First-principles data

PBE0 predicts that the Be_Al–Ge_Al pair in AlN (aluminum nitride) has a binding energy for Be_Al⁰ + Ge_Al⁺ → (Be_Al–Ge_Al)⁺ (positive means attraction) of 0.09 eV, a binding energy for Be_Al⁻ + Ge_Al⁺ → (Be_Al–Ge_Al)⁰ (positive means attraction) of 0.65 eV and a binding energy for Be_Al⁻ + Ge_Al⁻ → (Be_Al–Ge_Al)²⁻ (positive means attraction) of -0.21 eV.

DFT-HSE06 predicts that the V_Te–H_i pair in ZnTe (zinc telluride) (remark: v_Te–H_i can rearrange into a lower defect; v_Te can rearrange into a lower defect) has a binding energy for V_Te⁰ + H_i⁺ → (V_Te–H_i)⁺ (positive means attraction) of 2.09 eV.